Calculated properties

Ba₂Mg₃Ag (R-3m)
functional: DFT (r2SCAN)
interband imaginary permittivity ε″ at 3 eV: 5.2
interband imaginary permittivity ε″ at 5 eV: 2.7

HfFeAl (Imma)
functional: DFT (r2SCAN)
interband imaginary permittivity ε″ at 0.5 eV: 48
interband imaginary permittivity ε″ at 0.75 eV: 44
interband imaginary permittivity ε″ at 1 eV: 34
interband imaginary permittivity ε″ at 1.25 eV: 29
interband imaginary permittivity ε″ at 1.5 eV: 25
interband imaginary permittivity ε″ at 2 eV: 20

La₃RhAuO (P2₁/m)
functional: DFT (r2SCAN)
interband imaginary permittivity ε″ at 3 eV: 10
interband imaginary permittivity ε″ at 5 eV: 6.8

TbNi10Si2 (P4/nmm)
functional: DFT (r2SCAN)
interband imaginary permittivity ε″ at 3 eV: 12
interband imaginary permittivity ε″ at 5 eV: 5.8

MgAg₅Ga₂ (I4/mmm)
functional: DFT (r2SCAN)
interband imaginary permittivity ε″ at 3 eV: 8.5
interband imaginary permittivity ε″ at 5 eV: 3.5

Ca6Mg5Ga (Immm)
functional: DFT (r2SCAN)
interband imaginary permittivity ε″ at 3 eV: 5.6
interband imaginary permittivity ε″ at 5 eV: 2.0

RaGdMn₂O₅ (P4/mmm)
functional: r2SCAN+U
interband imaginary permittivity ε″ at 3 eV: 0.79
interband imaginary permittivity ε″ at 5 eV: 2.0

SrMgIrZn (R3m)
functional: DFT (r2SCAN)
interband imaginary permittivity ε″ at 3 eV: 6.5
interband imaginary permittivity ε″ at 5 eV: 2.8

Ti₃Ir₂Au₃ (P-62m)
functional: DFT (r2SCAN)
interband imaginary permittivity ε″ at 3 eV: 17
interband imaginary permittivity ε″ at 5 eV: 12

Sr₂Ag (C2/m)
functional: DFT (r2SCAN)
interband imaginary permittivity ε″ at 0.5 eV: 67
interband imaginary permittivity ε″ at 0.75 eV: 44
interband imaginary permittivity ε″ at 1 eV: 24
interband imaginary permittivity ε″ at 1.25 eV: 16
interband imaginary permittivity ε″ at 1.5 eV: 10
interband imaginary permittivity ε″ at 2 eV: 6.0

Ca₃Pd₄P₄ (Immm)
functional: DFT (r2SCAN)
interband imaginary permittivity ε″ at 0.5 eV: 41
interband imaginary permittivity ε″ at 0.75 eV: 31
interband imaginary permittivity ε″ at 1 eV: 15
interband imaginary permittivity ε″ at 1.25 eV: 11
interband imaginary permittivity ε″ at 1.5 eV: 9.4
interband imaginary permittivity ε″ at 2 eV: 9.3

Sc4AuSnN (Cmcm)
functional: DFT (r2SCAN)
interband imaginary permittivity ε″ at 3 eV: 11
interband imaginary permittivity ε″ at 5 eV: 7.8

BaRh₂Sb (R-3m)
functional: r2SCAN+rVV10
interband imaginary permittivity ε″ at 3 eV: 12
interband imaginary permittivity ε″ at 5 eV: 4.8

SrRh6Sn3Sb (P-6m2)
functional: DFT (r2SCAN)
interband imaginary permittivity ε″ at 0.5 eV: 49
interband imaginary permittivity ε″ at 0.75 eV: 40
interband imaginary permittivity ε″ at 1 eV: 28
interband imaginary permittivity ε″ at 1.25 eV: 30
interband imaginary permittivity ε″ at 1.5 eV: 26
interband imaginary permittivity ε″ at 2 eV: 18

CaBi₃ (P-1)
functional: r2SCAN+rVV10
interband imaginary permittivity ε″ at 0.5 eV: 42
interband imaginary permittivity ε″ at 0.75 eV: 34
interband imaginary permittivity ε″ at 1 eV: 36
interband imaginary permittivity ε″ at 1.25 eV: 35
interband imaginary permittivity ε″ at 1.5 eV: 31
interband imaginary permittivity ε″ at 2 eV: 28

Mg4In3Al (P4/mmm)
functional: DFT (r2SCAN)
interband imaginary permittivity ε″ at 3 eV: 5.9
interband imaginary permittivity ε″ at 5 eV: 0.88

Ca₃CuAl₃Si₂ (P-62m)
functional: DFT (r2SCAN)
interband imaginary permittivity ε″ at 3 eV: 16
interband imaginary permittivity ε″ at 5 eV: 6.3

Ca2MgCu (Cmcm)
functional: DFT (r2SCAN)
interband imaginary permittivity ε″ at 0.5 eV: 95
interband imaginary permittivity ε″ at 0.75 eV: 41
interband imaginary permittivity ε″ at 1 eV: 26
interband imaginary permittivity ε″ at 1.25 eV: 16
interband imaginary permittivity ε″ at 1.5 eV: 9.5
interband imaginary permittivity ε″ at 2 eV: 9.2

Mg₅Al (P1)
functional: DFT (r2SCAN)
interband imaginary permittivity ε″ at 3 eV: 3.1
interband imaginary permittivity ε″ at 5 eV: 0.60

Hf₅Cu₃ (P4/mmm)
functional: DFT (r2SCAN)
interband imaginary permittivity ε″ at 3 eV: 15
interband imaginary permittivity ε″ at 5 eV: 9.5

Y₃Ir₄Sn₄ (Immm)
functional: DFT (r2SCAN)
interband imaginary permittivity ε″ at 3 eV: 11
interband imaginary permittivity ε″ at 5 eV: 9.3

NiRuAs (F-43m)
functional: DFT (r2SCAN)
interband imaginary permittivity ε″ at 3 eV: 10
interband imaginary permittivity ε″ at 5 eV: 8.1

CaYPdAg (F-43m)
functional: DFT (r2SCAN)
interband imaginary permittivity ε″ at 3 eV: 5.9
interband imaginary permittivity ε″ at 5 eV: 7.4

Mg₃Ir₈B₆ (Fmmm)
functional: DFT (r2SCAN)
interband imaginary permittivity ε″ at 3 eV: 13
interband imaginary permittivity ε″ at 5 eV: 8.7

RhIr₂InB (P4/mmm)
functional: DFT (r2SCAN)
interband imaginary permittivity ε″ at 0.5 eV: 17
interband imaginary permittivity ε″ at 0.75 eV: 14
interband imaginary permittivity ε″ at 1 eV: 23
interband imaginary permittivity ε″ at 1.25 eV: 22
interband imaginary permittivity ε″ at 1.5 eV: 21
interband imaginary permittivity ε″ at 2 eV: 30

V₂MnCoIr₂Al₂ (P-4m2)
functional: DFT (r2SCAN)
interband imaginary permittivity ε″ at 3 eV: 23
interband imaginary permittivity ε″ at 5 eV: 10

ThSiH (Cmcm)
functional: DFT (r2SCAN)
interband imaginary permittivity ε″ at 3 eV: 13
interband imaginary permittivity ε″ at 5 eV: 6.9

V₇Au (I4/mmm)
functional: DFT (r2SCAN)
interband imaginary permittivity ε″ at 0.5 eV: 109
interband imaginary permittivity ε″ at 0.75 eV: 102
interband imaginary permittivity ε″ at 1 eV: 72
interband imaginary permittivity ε″ at 1.25 eV: 49
interband imaginary permittivity ε″ at 1.5 eV: 34
interband imaginary permittivity ε″ at 2 eV: 24

Sr₂Rh₂Ga₃ (C2/m)
functional: DFT (r2SCAN)
interband imaginary permittivity ε″ at 3 eV: 12
interband imaginary permittivity ε″ at 5 eV: 5.0

Y4CuAg2Zn (R-3m)
functional: DFT (r2SCAN)
interband imaginary permittivity ε″ at 3 eV: 7.0
interband imaginary permittivity ε″ at 5 eV: 4.8

Nb₂Ru₃Pt₃ (Pmmm)
functional: DFT (r2SCAN)
interband imaginary permittivity ε″ at 0.5 eV: 44
interband imaginary permittivity ε″ at 0.75 eV: 37
interband imaginary permittivity ε″ at 1 eV: 37
interband imaginary permittivity ε″ at 1.25 eV: 35
interband imaginary permittivity ε″ at 1.5 eV: 43
interband imaginary permittivity ε″ at 2 eV: 47

LaPtCu₂ (R3m)
functional: DFT (r2SCAN)
interband imaginary permittivity ε″ at 3 eV: 10
interband imaginary permittivity ε″ at 5 eV: 5.7